Computed values

PBEsol predicts that Zr$_2$CuH$_2$ in No. 139 (on the lattice of Zr2PdH2) has a wavenumber of the lowest-lying optical phonon at the Brillouin zone centre (negative if imaginary) of 127.5 1/cm.